Calculated properties

[HSE06 ΔSCF on r²SCAN geometries] amorphous InGaZnO4 of low density (4.75 g/cm³), O atom (neighbours Ga at 1.86 Å (which has 4 O), Zn at 2.00 Å (3 O), Zn at 2.06 Å (4 O), In at 2.32 Å (6 O)), defect-free, quenched sample 8 (remark: not checked against measurements; a learned potential made the glass): O 1s XPS binding energy shift vs. the mean over O atoms in the defect-free film = -0.15 eV